Cl on O's site in amorphous InGaZnO4, at an O site originally bonded to Ga at 1.92 Å, Zn at 1.94 Å, Zn at 1.99 Å, Zn at 2.06 Å, Fermi level at the conduction band minimum, against ½Cl2 and ½O2
functional: DD-PBE0
remark: a learned potential made the glass; not checked against measurements; one site in one model
formation energy (charge +1): 2.04 eV
formation energy (charge -1): 3.64 eV

low quartz (SiO$_{2}$), Si-site Ge complexed with O-site C, charge 0, spin 1, about C1 symmetry, nucleus: O with 2 Si at 1.61 to 1.62 Å, 2.75 Å from the atom with the most spin
functional: DFT-HSE06
isotropic ¹⁷O hyperfine coupling a: -12.2 MHz
axial ¹⁷O hyperfine coupling b (A∥ = a + 2b): -2.19 MHz
quadrupole coupling eQVzz/h of ¹⁷O: -5.12 MHz
field-gradient asymmetry η: 0.21
net spin on the atom (in its Voronoi cell): 0.033 electrons
net s spin on the atom (in its PAW sphere): 0.003 electrons

amorphous phase of In-Ga-Zn-O with 1:3:2 cation stoichiometry, O atom (bonded to 1 In and 2 Ga; 3.53 Å from the defect) at an O vacancy (charge 0; the missing O was bonded to 1 In, 1 Ga and 1 Zn; nearest metals Ga at 1.4 Å, Zn at 1.6 Å, In at 2.4 Å, Ga at 3.1 Å and In at 3.4 Å)
functional: DFT-r2SCAN
remark: such values missed their lab check; a learned potential made the glass
quadrupole coupling C_Q of ¹⁷O: 4.99 MHz
field-gradient asymmetry η: 0.32

hR6-CaSi$_{2}$, (11-20) single crystal, in-plane transport perpendicular to [1-100], fully diffuse surface scattering (p = 0)
functional: r²SCAN + a Boltzmann size-effect model
remark: not checked against measurements; its bulk resistivity comes from a calculation that missed its lab check
thin-film resistivity at 295 K (5 nm thick): 54.2 μΩ cm
thin-film resistivity at 295 K (10 nm thick): 42.5 μΩ cm
thin-film resistivity at 295 K (20 nm thick): 35.5 μΩ cm

amorphous phase of In-Ga-Zn-O with 5:1:3 cation stoichiometry, In atom (bonded to 5 O; 3.78 Å from the defect) at an O vacancy (charge +2; the missing O was bonded to 3 In and 1 Zn; nearest metals In at 2.3 Å, In at 2.3 Å, Zn at 2.6 Å, In at 2.6 Å and In at 3.7 Å)
functional: HSE06 on r²SCAN geometries
remark: such values missed their lab check, which had only other elements; a learned potential made the glass; the sign means little, as η is near 1
quadrupole coupling C_Q of ¹¹⁵In: 131 MHz

silicon monovacancy near the interface of SiO$_{2}$ with the (110) face of silicon, Δz = 1.0 Å into Si from interface 1, bonded to 1 O, 3 Si
functional: DFT-HSE06
remark: one site in one model; one charge is only metastable; includes a wider rearrangement of the stack; not converged with the cell's size; this method missed its lab check
vertical level above valence band of Si (charge +2 to +1): 0.09 eV
relaxation energy after the vertical transition (charge +2 to +1): 0.20 eV
mass-weighted displacement ΔQ between the charge states (+2/+1): 2.2 amu^½ Å

H$_{2}$S adsorbate on the clean (110) surface of tantalum, associative (non-dissociative) adsorption at 0.81 nm⁻²
functional: RPBE
remark: at best metastable, as a reacted form is lower in r2SCAN+rVV10
shortest bond from adsorbate S to surface Ta: 2.56 Å

otherwise H-covered AlN(0001), reaction C2H5* → C2H5(g) (desorption of a radical) at a surface Al atom, H on three top atoms in four, a neighbouring Al bears H, 1.00 nm² cell
functional: ωB97M-V//r²SCAN+rVV10
remark: not checked against measurements
desorption energy: 4.20 eV

monoclinic ZrO2 (P21/c), N on O's site, in its lowest form at each charge
functional: DD-r²SCAN
remark: not checked against measurements
relaxation volume (charge +2, Fermi level at the valence band top): 2.9 Å³
relaxation volume (charge +2, Fermi level at the conduction band bottom): 3.5 Å³

Al–Zr pair (neutral atoms, isolated), lowest-energy electronic solution found, head-on encounter, energy as E$_{CM}$
functional: scalar-relativistic PBE0
remark: not checked against measurements
distance of closest approach (at 1 eV): 1.957 Å
distance of closest approach (at 3 eV): 1.806 Å
distance of closest approach (at 10 eV): 1.563 Å
distance of closest approach (at 30 eV): 1.304 Å
distance of closest approach (at 100 eV): 1.014 Å
distance of closest approach (at 300 eV): 0.736 Å

cubic AlP, Al-site Sn, [defect] = 1×10²⁰ cm⁻³, q = +1, ignoring scattering from mobile carriers
functional: r²SCAN + T-matrix and Boltzmann transport
remark: this method missed its lab check on dopants that give free carriers; the defect's scattering is probably a little low
lattice thermal conductivity at 300 K (free paths limited by boundaries to 20 nm): 11.3 W/(m K)
lattice thermal conductivity at 300 K (free paths limited by boundaries to 100 nm): 22.0 W/(m K)
lattice thermal conductivity at 300 K (free paths limited by boundaries to 1000 nm): 33.5 W/(m K)

near-interface V_O for SiO$_{2}$ on the polar c-plane faces of 4H-SiC, 0.7 Å into the amorphous SiO2 from interface 2, the C face, (000-1), of 4H-SiC against SiO2, at a site bonded to 1 C + 1 Si
functional: HISS
remark: one site in one model; shallow levels aren't counted
stable charge across the gap of 4H-SiC: 0.00 e

H atom transfer from adsorbed AlH$_{3}$ to the Al-terminated Al$_{3}$Ta(110) surface, leaving AlH$_{2}$*
functional: harmonic transition-state theory on RPBE//rev-vdW-DF2
log10 of the forward rate constant in s⁻¹ (200 °C): 6.6
log10 of the forward rate constant in s⁻¹ (300 °C): 7.9
log10 of the forward rate constant in s⁻¹ (400 °C): 8.8
log10 of the reaction probability per collision from the gas (300 °C): 0.0

diamond cubic Si (Fd-3m), Zn on Si's site, charge -2, no free-carrier scattering, 1e20 defects/cm³
functional: r²SCAN + T-matrix and Boltzmann transport
remark: this method missed its lab check on dopants that give free carriers
lattice thermal conductivity at 300 K (with only the defect's mass change): 112 W/(m K)
lattice thermal conductivity at 300 K (with only the defect's force-constant change): 119 W/(m K)

clean germanium (001) surface with a 2×1 reconstruction, reaction Si2H6(g) → Si2H5* + H* (dissociative adsorption) at the two atoms of one dimer (bare Ge and bare Ge), 2.56 nm² simulation cell
functional: RPBE//r²SCAN+rVV10
remark: not checked against measurements
adsorption energy before reaction (negative if bound): 0.39 eV
reaction energy (from the separated reactants to the product): -0.78 eV

O-site N dopant in amorphous InGaZnO (In/Ga/Zn = 2/1/1), site: O, original bonds: O–Ga 1.86 Å, O–Ga 1.90 Å, O–In 2.05 Å
functional: DFT-HSE06
remark: a learned potential made the glass; not checked against measurements, and a related check on crystals missed; one site in one model
reaction energy of filling the O vacancy (negative if favourable) (from ½N2, charge 0 when empty and -1 when filled, Fermi level at the conduction band minimum): 0.80 eV
reaction energy of filling the O vacancy (negative if favourable) (from ½N2, charge +2 when empty and -1 when filled, Fermi level at the conduction band minimum): 0.84 eV

Mo-doped SnO$_{2}$ (P42/mnm, 2.08% of Sn sites substituted, 5.7×10²⁰ cm⁻³), periodic charge-neutral doping, pristine r2SCAN lattice constants, SOC not included
functional: DFT-r2SCAN
remark: not checked against measurements; dopant states pin the Fermi level, so the carrier count is an estimate
band velocity relative to the undoped band's (corrected for the array's band folding, conduction band, at the level that one electron per dopant would reach): 0.98
spectral weight kept by the unfolded band (conduction band, at the level that one electron per dopant would reach): 98 %
share of the band on Mo (conduction band, at the level that one electron per dopant would reach): 0.3 %
share of the band on the replaced atom before doping (conduction band, at the level that one electron per dopant would reach): 1.1 %

otherwise clean Si(001)-2×1 with one P atom substituted at the nearest equivalent top-layer site that is not bonded to the site, reaction H* + H* → H2(g) (recombinative desorption) at neighbouring atoms of two dimers in one row (Si-H and Si-H), 2.36 nm² simulation cell
functional: r²SCAN+rVV10
remark: a bare dimer is flat rather than buckled in some state
H-H distance at the transition state (a bond that the reaction forms): 0.82 Å
Si-H distance at the transition state (a bond that the reaction breaks, shorter of two): 2.19 Å
Si-H distance at the transition state (a bond that the reaction breaks, longer of two): 2.19 Å
lower bound on the transition state's imaginary frequency: 338 cm-1

amorphous WO$_{3}$ with 4.1 OH/nm² (model of the native oxide on W), reaction Hf(NMe2)4 → Hf(NMe2)3* + NMe2* (Hf(NMe2)4 = tetrakis(dimethylamido)hafnium), 1.46 nm² periodic slab model
functional: optB88-vdW//r²SCAN+rVV10
remark: not checked against measurements; one patch of a glass that a learned potential made
reaction energy (from the separated reactants to the adsorbed products): -2.22 eV

m-HfO$_{2}$(-111), clean surface, ligand transfer O* + Hacac → O-H* + acac*, which hands acac to a top Hf atom (originally bonded to 6 O), in-plane supercell area: 1.31 nm2
functional: r²SCAN+rVV10
remark: not checked against measurements
adsorption energy before reaction (negative if bound): -1.78 eV
reaction energy (from the separated reactants to the product): -2.63 eV
reaction energy (from the separated reactants to the product, in the surface's lowest form found): -2.87 eV

beta-Si$_{3}$N$_{4}$, Si-site Y, total magnetic moment 1 μB for q = -2 and 0 μB for q = -3, metastable configuration at q = -2
functional: DFT-HSE06
remark: one charge is never the lowest (negative U); such barriers missed their lab check, and real ones can be far lower
classical capture barrier from the configuration-coordinate curves (electron capture at charge -2): 0.21 eV
Marcus capture barrier (electron capture at charge -2): 0.15 eV
Marcus capture barrier (hole capture at charge -3): 1.39 eV

amorphous phase of In-Ga-Zn-O with 10:1:1 cation stoichiometry, O atom (bonded to 2 In and 1 Ga; 3.70 Å from the defect) at an O vacancy (charge 0; the missing O was bonded to 3 In; nearest metals In at 1.9 Å, In at 2.0 Å, In at 2.3 Å, In at 3.5 Å and In at 3.8 Å)
functional: HSE06 on r²SCAN geometries
remark: such values missed their lab check; a learned potential made the glass; it may ionize in a larger cell
quadrupole coupling C_Q of ¹⁷O: 5.66 MHz

C (Fd-3m), Nb on C's site, charge +1, Nb relaxed off the site, no free-carrier scattering, 1e20 defects/cm³
functional: HSE06 (partly with r²SCAN force constants) + T-matrix and Boltzmann transport
remark: the same calculation in r2SCAN missed its lab check on dopants that give free carriers; from a small supercell, whose images affect the defect strongly
lattice thermal conductivity at 300 K (with only the defect's mass change): 606 W/(m K)
lattice thermal conductivity at 300 K (with only the defect's force-constant change): 862 W/(m K)

formation of [Ru(NH$_{3}$)$_{3}$(H$_{2}$O)$_{3}$]²⁺ from [Ru(NH$_{3}$)$_{2}$(H$_{2}$O)$_{4}$]²⁺ and NH$_{3}$ in aqueous solution with release of H$_{2}$O
functional: ωB97M-V/C-PCM//B3LYP-D4 with no outer waters
remark: the same calculation in ωB97M-V/SMD missed its lab check
log10 of the binding constant at 25 °C: 8.4